Calculated properties

When SrSc₄Si₅O₁₇ (space group P2₁/m) is calculated with r2SCAN, the mean Bader basin volume (Sr) is 17.8 Å³, the mean Bader basin volume (Sc) is 8.7 Å³, the mean Bader basin volume (Si) is 2.7 Å³ and the mean Bader basin volume (O) is 14.9 Å³.
When Y₃In₄ intermetallic (space group R-3) is calculated with r2SCAN, the mean Bader basin volume (Y) is 18.2 Å³ and the mean Bader basin volume (In) is 32.2 Å³.
When WCo₂B₄ (tungsten cobalt boride) (space group Immm) is calculated with r2SCAN, the mean Bader basin volume (W) is 11.1 Å³, the mean Bader basin volume (Co) is 9.0 Å³ and the mean Bader basin volume (B) is 6.9 Å³.
When TlSnVBr₆ (thallium tin vanadium bromide) (space group P312) is calculated with r2SCAN+U+rVV10, the mean Bader basin volume (Tl) is 32.5 Å³, the mean Bader basin volume (Sn) is 19.7 Å³, the mean Bader basin volume (V) is 11.6 Å³ and the mean Bader basin volume (Br) is 38.0 Å³.
We ran r2SCAN+rVV10 on La₇OsCl₁₂ (lanthanum osmium chloride) (space group R-3) and found that its mean Bader basin volume (La) is 23.5 Å³, its mean Bader basin volume (Os) is 35.5 Å³ and its mean Bader basin volume (Cl) is 35.1 Å³.
When MgNiRuGe (magnesium nickel ruthenium germanide) (space group F-43m) is calculated with r2SCAN, the mean Bader basin volume (Mg) is 4.8 Å³, the mean Bader basin volume (Ni) is 13.8 Å³, the mean Bader basin volume (Ru) is 19.2 Å³ and the mean Bader basin volume (Ge) is 14.8 Å³.
When RbSr₂F₆ (rubidium strontium fluoride) (space group Fmmm) is calculated with r2SCAN, the mean Bader basin volume (Rb) is 24.8 Å³, the mean Bader basin volume (Sr) is 16.5 Å³ and the mean Bader basin volume (F) is 16.3 Å³.
When Mg₂Ag₃Ga₂ intermetallic (space group Immm) is calculated with r2SCAN, the mean Bader basin volume (Mg) is 6.5 Å³, the mean Bader basin volume (Ag) is 23.1 Å³ and the mean Bader basin volume (Ga) is 21.8 Å³.
We ran r2SCAN on ScZn4 (space group I4/mmm) and found that its mean Bader basin volume (Sc) is 12.7 Å³ and its mean Bader basin volume (Zn) is 17.3 Å³.
When C15 TaBe₂ is calculated with r2SCAN, the mean Bader basin volume (Ta) is 17.6 Å³ and the mean Bader basin volume (Be) is 8.4 Å³.
We ran r2SCAN on Ra3Rh(CN)3 (space group P63/m) and found that its mean Bader basin volume (Ra) is 32.5 Å³, its mean Bader basin volume (Rh) is 29.6 Å³, its mean Bader basin volume (C) is 11.2 Å³ and its mean Bader basin volume (N) is 21.0 Å³.
We ran r2SCAN on Ra2PbTeO6 (space group Fm-3m) and found that its mean Bader basin volume (Ra) is 27.2 Å³, its mean Bader basin volume (Pb) is 18.6 Å³, its mean Bader basin volume (Te) is 8.6 Å³ and its mean Bader basin volume (O) is 14.4 Å³.
We ran r2SCAN on Sr₆Au(CN₂)₂N₃ (space group P2₁2₁2) and found that its mean Bader basin volume (Sr) is 18.4 Å³, its mean Bader basin volume (Au) is 29.2 Å³, its mean Bader basin volume (C) is 6.3 Å³ and its mean Bader basin volume (N) is 18.8 Å³.
We ran r2SCAN on Mn₃Fe intermetallic (space group Cmmm) and found that its mean Bader basin volume (Mn) is 13.3 Å³ and its mean Bader basin volume (Fe) is 14.2 Å³.
When Li₃BP₂O₈ (space group P-1) is calculated with r2SCAN, the mean Bader basin volume (Li) is 3.2 Å³, the mean Bader basin volume (B) is 1.1 Å³, the mean Bader basin volume (P) is 2.7 Å³ and the mean Bader basin volume (O) is 15.4 Å³.
We ran r2SCAN on SrIrGe₂ (strontium iridium germanide) (space group Cmcm) and found that its mean Bader basin volume (Sr) is 18.4 Å³, its mean Bader basin volume (Ir) is 24.7 Å³ and its mean Bader basin volume (Ge) is 21.0 Å³.
We ran r2SCAN on Mg₃Cu₁₃ intermetallic (space group P4mm) and found that its mean Bader basin volume (Mg) is 5.2 Å³ and its mean Bader basin volume (Cu) is 14.2 Å³.
When CdAsBr (space group P2₁/m) is calculated with r2SCAN+rVV10, the mean Bader basin volume (Cd) is 22.5 Å³, the mean Bader basin volume (As) is 26.9 Å³ and the mean Bader basin volume (Br) is 36.6 Å³.
We ran r2SCAN on NiPt₃Cu₁₂ intermetallic (space group P4/mmm) and found that its mean Bader basin volume (Ni) is 11.6 Å³, its mean Bader basin volume (Pt) is 17.6 Å³ and its mean Bader basin volume (Cu) is 10.9 Å³.
When KCmSiS₄ (space group P2₁) is calculated with r2SCAN+rVV10, the mean Bader basin volume (K) is 21.4 Å³, the mean Bader basin volume (Cm) is 19.4 Å³, the mean Bader basin volume (Si) is 5.4 Å³ and the mean Bader basin volume (S) is 31.6 Å³.
We ran r2SCAN on Ca₃Ag₇Ga₄ intermetallic (space group C2/m) and found that its mean Bader basin volume (Ca) is 14.3 Å³, its mean Bader basin volume (Ag) is 22.8 Å³ and its mean Bader basin volume (Ga) is 20.2 Å³.
When Na₄PaHf₃S₈ (sodium protactinium hafnium sulfide) (space group R-3m) is calculated with r2SCAN, the mean Bader basin volume (Na) is 8.9 Å³, the mean Bader basin volume (Pa) is 19.7 Å³, the mean Bader basin volume (Hf) is 13.6 Å³ and the mean Bader basin volume (S) is 28.4 Å³.
When TaRhGe (tantalum rhodium germanide) (space group F-43m) is calculated with r2SCAN, the mean Bader basin volume (Ta) is 14.8 Å³, the mean Bader basin volume (Rh) is 19.7 Å³ and the mean Bader basin volume (Ge) is 17.8 Å³.
We ran r2SCAN on Ru₂MnGa intermetallic (space group P4/mmm) and found that its mean Bader basin volume (Ru) is 16.2 Å³, its mean Bader basin volume (Mn) is 9.8 Å³ and its mean Bader basin volume (Ga) is 11.0 Å³.
We ran r2SCAN on high-temperature Ba₃Y(BO₃)₃ and found that its mean Bader basin volume (Ba) is 23.6 Å³, its mean Bader basin volume (Y) is 12.4 Å³, its mean Bader basin volume (B) is 1.6 Å³ and its mean Bader basin volume (O) is 15.8 Å³.
We ran r2SCAN+rVV10 on BaY₂S₄ (barium yttrium sulfide) (space group Pnma) and found that its mean Bader basin volume (Ba) is 25.6 Å³, its mean Bader basin volume (Y) is 14.5 Å³ and its mean Bader basin volume (S) is 30.9 Å³.
When Li₄CdAl₃ intermetallic (space group P-4m2) is calculated with r2SCAN, the mean Bader basin volume (Li) is 3.7 Å³, the mean Bader basin volume (Cd) is 33.9 Å³ and the mean Bader basin volume (Al) is 27.3 Å³.
When CoNiIr₂ intermetallic (space group I-4m2) is calculated with r2SCAN, the mean Bader basin volume (Co) is 9.5 Å³, the mean Bader basin volume (Ni) is 9.8 Å³ and the mean Bader basin volume (Ir) is 15.4 Å³.
When GeF₃ (space group Fm-3m) is calculated with r2SCAN, the mean Bader basin volume (Ge) is 9.8 Å³ and the mean Bader basin volume (F) is 15.9 Å³.
When Li3V(HPO4)(PO4)(OH) (space group C2/m) is calculated with r2SCAN+U, the mean Bader basin volume (Li) is 3.4 Å³, the mean Bader basin volume (V) is 7.8 Å³, the mean Bader basin volume (H) is 1.5 Å³, the mean Bader basin volume (P) is 2.8 Å³ and the mean Bader basin volume (O) is 15.8 Å³.
When RbAcSiS₄ (space group P2₁/m) is calculated with r2SCAN+rVV10, the mean Bader basin volume (Rb) is 28.3 Å³, the mean Bader basin volume (Ac) is 24.1 Å³, the mean Bader basin volume (Si) is 5.5 Å³ and the mean Bader basin volume (S) is 33.4 Å³.
We ran r2SCAN+U on Na₂CuNiF₆ (sodium copper nickel fluoride) (space group P2₁/c) and found that its mean Bader basin volume (Na) is 8.0 Å³, its mean Bader basin volume (Cu) is 8.8 Å³, its mean Bader basin volume (Ni) is 8.7 Å³ and its mean Bader basin volume (F) is 13.5 Å³.